DFT results

Task: estimate the LDA+SOC result for a two-dimensional crystal of monoclinic PtHfS2Se2 (Pm) (2 layers) (remark: doubtful).
Answer: ionization energy 5.2 eV

Q: What does PBEsol+SOC give for tetragonal Hf4CN3 (I4/mmm)?
A: The density of states within about 0.4 eV of the Fermi level is 0.250 states/eV per atom.

Q: What does DFT (PBE) give for the (001) rock-salt CdS surface (13.6 Å film)?
A: The calculated band gap is 0.0 eV.
In experiments on bulk CdS (hexagonal, P63mc), the band gap is 2.42 eV.

Task: estimate the PET-OMat-S+D3(BJ) (machine-learned potential) result for monoclinic ordered Mg0.4Cd0.4Hg0.2Te (C2).
Answer: shear modulus (Hill average) 10.65 GPa, Young's modulus (Hill average) 29.21 GPa, Poisson's ratio (Hill average) 0.371, longitudinal speed of sound in a polycrystal 3.099 km/s, transverse speed of sound in a polycrystal 1.401 km/s and elastic Debye temperature 145.1 K